r2SCAN run on HfVW (Imma), (013) surface finished: surface energy = 2.7 J/m²
r2SCAN run on Pd3CuZn4 (P4/mmm), (104) surface finished: adsorption energy of H by r2SCAN = -0.26 eV
r2SCAN+rVV10 run on Sr5Bi3 (P6_3/mcm, hexagonal) finished: theoretical band gap = 0.0 eV
r2SCAN run on fcc elemental lead finished: formation energy = 0.0 eV per atom
DD-r2SCANH with spin-orbit coupling run on Lu2ZnS4 (Pnma) finished: excess of the least direct gap over the band gap by DD-r2SCANH = 0.00 eV
r2SCAN+rVV10 run on CuCd8Sb15 (P1, triclinic) finished: net magnetic moment = 0.0 μB per atom
r2SCAN run on BaMg2Bi2 (P-3m1, trigonal), (10-11) face (remark: on (10−11), next to Bi and Mg) finished: energy of H2's fragments side by side in r2SCAN = 1.35 eV
r2SCAN run on ZnTe (F-43m) finished: net magnetic moment = 0.0 μB per atom
r2SCAN run on MgNiGe (Pnma, orthorhombic), (101) face finished: adsorption energy of whole CH4 in r2SCAN = -0.09 eV
r2SCAN run on SrY2Se3 (P-3m1), (10-12) surface finished: adsorption energy of whole NH3 in r2SCAN = -0.91 eV
r2SCAN run on Sc3ZrN4 (Pm-3m, cubic) finished: net magnetic moment = 0.0 μB per atom
G₀W₀@HSE06 (with r2SCAN's spin-orbit coupling added) run on La4Se7S (P1), start: HSE06 finished: least direct gap by G0W0 from HSE06 with spin-orbit coupling = 1.69 eV, excess of the least direct gap over the band gap by G0W0 from HSE06 with spin-orbit coupling = 0.76 eV